First-principles data

formula & system & theory & remark & result \\
\hline
an As vacancy with added O near the interface of Al2O3 on cation-terminated In0.5Ga0.5As(001) & 2.0 Å into the In0.5Ga0.5As from interface 1, the upper cation-terminated (001) face of In0.5Ga0.5As against Al2O3 & HISS & one site in one model; a metastable level in HSE06; includes a wider rearrangement of the stack; the same calculation in HSE06 missed its lab check & transition level above valence band of In0.5Ga0.5As (0/-1) 0.84 eV \\
As vacancy near the interface of pseudomorphic In₀.₅Ga₀.₅As on InP(001) & 9.6 Å deep in In₀.₅Ga₀.₅As from interface 2, site coordinated by 2 Ga and 2 In & TASK & one site in one model; a metastable level in HSE06; the same calculation in HSE06 missed its lab check & transition level above valence band of In0.5Ga0.5As (+1/0) 0.69 eV \\